r2SCAN meta-GGA gives Sr₂Ag₃Al₄Si (strontium silver aluminum silicide) [#115] a position of the reflectivity dip of 460 nm and a reflectance at the dip of 49 %.
r2SCAN+SOC predicts that BaBe₂CdH₈ (barium beryllium cadmium hydride) [#164] has a r2SCAN+SOC band gap of 3.86 eV.
r2SCAN meta-GGA gives AgGa₂Al intermetallic [#156] an Ag 4d partial density of states at the Fermi level per eV per Ag atom of 0.067, a Ga 4s partial density of states at the Fermi level per eV per Ga atom of 0.11, a Ga 4p partial density of states at the Fermi level per eV per Ga atom of 0.32 and an Al 3p partial density of states at the Fermi level per eV per Al atom of 0.25.
r2SCAN meta-GGA gives Ca₃CePu₂N₆ (calcium cerium plutonium nitride) [#12] a shortest Pu–N bond length of 2.36 Å, a shortest Ce–N bond length of 2.40 Å and a shortest Ca–N bond length of 2.55 Å.
HSE06 hybrid DFT gives NaSrP₃O₉ [#2] a calculated bandgap of 7.49 eV.
r2SCAN meta-GGA gives Yb₃Ge₅ (ytterbium germanide) [#189] an imaginary part of the interband dielectric function at 3 eV of 14 and an imaginary part of the interband dielectric function at 5 eV of 7.8.
r2SCAN meta-GGA gives BaNi3Sn2 [P63/mmc] a mean Bader atomic volume of barium of 29.3 Å³, a mean Bader atomic volume of nickel of 14.9 Å³ and a mean Bader atomic volume of tin of 25.4 Å³.
r2SCAN meta-GGA gives SrAg₂Zn₄ intermetallic [#139] a bulk modulus B0 of 71 GPa.